{"compound": "polar orthorhombic (Pca21) HfO2 with Sn on 6.25% of the cation sites", "system": "(111) film at -2% biaxial strain, one quasi-random Hf30Sn2O64 cell", "method": "LDA", "remark": "not checked against measurements", "lattice constant a [Å]": 5.141, "lattice constant b [Å]": 4.939, "lattice constant c [Å]": 4.966}
{"compound": "interstitial H in amorphous InGaZnO4 of low density (5.24 g/cm³)", "system": "168-atom sample no. 8, Fermi level at the conduction band minimum, against ½H2", "method": "DD-PBE0", "remark": "a learned potential made the glass; not checked against measurements; includes a lasting rearrangement of the glass", "formation energy at the most stable site (charge -1, as a hydroxyl beside two trapped electrons) [eV]": -0.30}
{"compound": "InPd5As", "space_group": "P4/mmm", "system": "DFT-r2SCAN optimised crystal structure", "method": "PBEsol + Boltzmann transport with a constant mean free path", "remark": "the same calculation in r2SCAN missed its lab check; a component's sign depends on the scattering that is assumed", "ordinary weak-field Hall coefficient at 295 K (negative if electron-like) (field along a) [×10⁻¹⁰ m³/C]": -3.77, "ordinary weak-field Hall coefficient at 295 K (negative if electron-like) (field along c) [×10⁻¹⁰ m³/C]": 5.31, "ordinary weak-field Hall coefficient at 295 K (negative if electron-like) (averaged over directions) [×10⁻¹⁰ m³/C]": -0.740}
{"compound": "elementary step CH3CCH2* → CH3* + CH2C* on TiN(100) with mixed N/Ti termination", "method": "r2SCAN+rVV10//rev-vdW-DF2", "remark": "the same calculation in rev-vdW-DF2 missed its lab check", "activation barrier from the adsorbed reactant [eV]": 1.46}
{"compound": "amorphous In-Ga-Zn-O (In:Ga:Zn = 3:1:2)", "system": "O atom (bonded to 2 In, 1 Ga and 1 Zn at 1.88 to 2.25 Å), sample 7, generated by quenching, no defect introduced", "method": "HSE06 on r2SCAN geometries", "remark": "such values missed their lab check; a learned potential made the glass", "quadrupole coupling C_Q of ¹⁷O [MHz]": 1.71}
{"compound": "amorphous indium zinc oxide with an atomic In:Zn ratio of 1:1", "system": "In atom (bonded to 5 O; to 6 O without the defect; 2.23 Å from the defect) at an O vacancy holding one H (charge +1; as H on metal; the missing O was bonded to 4 In; nearest metals In at 2.1 Å, In at 2.2 Å, In at 2.2 Å, In at 2.4 Å and Zn at 3.5 Å)", "method": "r2SCAN", "remark": "not checked against measurements; a learned potential made the glass; without the cell's charged background, about 0.2 eV higher per unit of positive charge; with the core hole its sign may differ", "initial-state In 1s binding-energy shift (relative to its element's mean in the defect-free film) [eV]": 0.47, "initial-state In 1s binding-energy shift (relative to the same atom without the defect) [eV]": 0.27}
{"compound": "zinc blende Zn0.67Mg0.33O with Na on 4.17% of the cation sites and compensating vacancies on 2.08% of the O sites", "system": "stress-free, one quasi-random Zn30Mg16Na2O47 cell", "method": "r2SCAN+rVV10", "effective coordination number of Zn": 3.9, "mean bond length of Zn [Å]": 1.963, "effective coordination number of Mg": 4.0, "mean bond length of Mg [Å]": 1.960, "effective coordination number of Na": 3.5, "mean bond length of Na [Å]": 2.179}
{"compound": "gaseous Ir(MeCp)(C4H6)⁺", "system": "doublet, cation of: (butadiene)(methylcyclopentadienyl)iridium", "method": "ωB97X-D3(BJ)", "Hirshfeld charge on the Ir atom [e]": 0.29, "Hirshfeld charge on the methylcyclopentadienyl ligand [e]": 0.41, "Hirshfeld charge on the butadiene ligand [e]": 0.30, "Hirshfeld spin population on the Ir atom": 0.52, "Hirshfeld spin population on the methylcyclopentadienyl ligand": 0.21, "Hirshfeld spin population on the butadiene ligand": 0.27}
{"compound": "ruthenium monosilicide (RuSi)", "space_group": "Pm-3m", "system": "O bound to the Si vacancy, O coordinated by 1 Si, vacancy formation energy included, O referenced to gas-phase O2 and removed Si to elemental Si", "method": "r2SCAN+rVV10 on rescaled r2SCAN geometries", "remark": "not checked against measurements", "solution energy (without zero-point energy) [eV]": 0.90, "solution energy (with zero-point energy from r2SCAN) [eV]": 0.94}
{"compound": "gaseous Sn(NH2)4", "method": "PBE0-D3(BJ)", "dipole moment [D]": 0.00, "HOMO energy [eV]": -6.98, "calculated HOMO-LUMO gap [eV]": 6.14, "zero-point energy [kJ/mol]": 267.0, "standard entropy at 298 K [J/(mol K)]": 386, "harmonic wavenumber of the strongest infrared band [cm-1]": 524}
{"compound": "initially bare amorphous HfO2 surface at an adsorbed HF coverage of 2.5 nm⁻²", "system": "surface unit cell of 1.20 nm²", "method": "r2SCAN+rVV10", "remark": "a rebuilt layer, which a real surface needn't reach; one patch of a glass that a learned potential made", "highest occupied level of the slab's upper half (relative to vacuum) [eV]": -6.37, "lowest unoccupied level of the slab's upper half (relative to vacuum) [eV]": -2.03}
{"compound": "hexagonal lanthanum oxide", "space_group": "P-3m1", "system": "Ta_i center", "method": "r2SCAN", "remark": "this charge state isn't settled", "distance from the Ta atom to its nearest neighbour, O (charge +2) [Å]": 2.22}